CuIn2S3I (P1)
functional: HSE06 hybrid DFT
calculated band gap: 1.91 eV